DFT results

Compound	Symmetry	Theory	Remark	Result
AcAg2	P6/mmm, no. 191	DFT-r2SCAN	-	permittivity at 633 nm (ε1) -15; permittivity at 633 nm (ε2) 8.3
InOF	Pmmn, no. 59	r²SCAN+rVV10	-	electron effective mass 0.30 m_e
ScIrPdGa	F-43m	DFT-r2SCAN	-	electrons per atom (filled shells, Sc 3d) 1.8; band centre from the Fermi level (filled shells, Sc 3d) -3.06 eV; electrons per atom (filled shells, Ir 5d) 8.1; band centre from the Fermi level (filled shells, Ir 5d) -2.87 eV; electrons per atom (filled shells, Pd 4d) 9.3; band centre from the Fermi level (filled shells, Pd 4d) -3.80 eV
Li2Ba2CeS5	C2/m, no. 12	DFT-r2SCAN	-	electron effective mass 23.00 m_e
Ba2ScPaS6	P21/c, no. 14	r²SCAN+SOC	-	valence spin splitting 0.00 meV; valence spin splitting coefficient α 0.00 eV Å; conduction spin splitting 0.00 meV; conduction spin splitting coefficient α 0.00 eV Å
FrTl2NbS4	I-42m	r²SCAN+rVV10 shifted to the HSE06 gap	-	refractive index at long wavelengths 2.40; electronic permittivity 5.74; refractive index at 589 nm 2.57; birefringence at long wavelengths 0.222; birefringence at 589 nm 0.286; Abbe number 10
W2Co9Ni	P4/mmm, no. 123	DFT-r2SCAN	-	sizes of spin moments (with spin-orbit coupling, W) 0.20 μB; sizes of spin moments (with spin-orbit coupling, Ni) 0.90 μB
Nb6VW2	C2/m, no. 12	DFT-r2SCAN	-	permittivity at 633 nm (ε1) -3.4; permittivity at 633 nm (ε2) 24
C4H4CdN6S4	C2/c, no. 15	r²SCAN+rVV10 shifted to the HSE06 gap	-	onset of direct absorption at 1 per μm 3.91 eV; computed onset above band gap 0.28 eV; onset of direct absorption at 10 per μm 4.12 eV; direct absorption at 589 nm 0.00 per μm; efficiency of an ideal solar cell 0.5 μm thick by direct absorption 0.2 %
ScPt3Ga3	R-3	DFT-r2SCAN	metallic, and in good metals electrons carry most of the heat	bulk over shear modulus 2.45; longitudinal sound speed 4.40 km/s; transverse sound speed 2.26 km/s; mean sound speed 2.54 km/s; Debye temperature 296 K; minimum lattice thermal conductivity 0.77 W/(m K)
K3Cr11S18	C2/m, no. 12	DFT-r2SCAN	-	electron density of states mass 3.5 m_e; effective density of conduction states at 300 K 1.7e+20 per cm³; distance to the next conduction band of its spin 0.00 eV; hole mass 9.2 m_e; hole density of states mass 6.4 m_e; effective density of valence states at 300 K 4e+20 per cm³
Ti3Ru4Zn	P4/mmm	DFT-r2SCAN	-	volume 14.1 Å³/atom
BaSr2SnS4	Imma, no. 74	r²SCAN+rVV10	-	shear modulus 30.0 GPa; Young's modulus 75.8 GPa; Poisson ratio 0.26; density 4.14 g/cm³; hydrostatic bulk modulus 53.6 GPa; universal anisotropy index 1.1
K2Mn(OH)6	R-3, no. 148	r²SCAN+U	-	magnetic moment 0.00 μB/atom
Nb4ZnSnC2	P-6m2, no. 187	DFT-r2SCAN	-	field gradient Vzz (Zn) -8.71 ×10²¹ V/m²; field gradient's asymmetry (Zn) 0.00; quadrupole coupling size (Zn) 25.7 MHz; highest NQR line (Zn) 7.71 MHz; field gradient Vzz (Sn) -25.9 ×10²¹ V/m²; field gradient's asymmetry (Sn) 0.00
Sc5Ti	Cmmm, no. 65	DFT-r2SCAN	-	volume 23.9 Å³/atom